DFT results

When the (100) face of hafnium titanate (HfTiO₄) [No. 119] (3.9 Å thick film) is calculated with r²SCAN, the surface energy is 0.84 J/m2.
When the (100) Fe1 Mn1 Ni2 surface [No. 119] (3.6 Å thick film) is calculated with PET-OMat-S (machine-learned potential), the surface energy is 2.15 J/m2.
We ran WC on the (11-20) surface of Cd2ZnSeTe2 [P3m1] (6.6 Å film) (remark: doubtful: it includes the strain energy of another functional's geometry) and found that its surface energy is 0.36 J/m2.
When the (010) Cd1 Mg1 O4 Zn2 surface [No. 38] (11.8 Å thick film) is calculated with LDA (remark: doubtful: it includes the strain energy of another functional's geometry), the surface energy is 2.65 J/m2.